Calculations on Bᵢ in tetragonal ordered Ga₀.₅Al₀.₅Sb in P4̄m2 (an ordered alloy) with HSE yield a dNN(B–Ga) at q = -1 of 2.04 Å.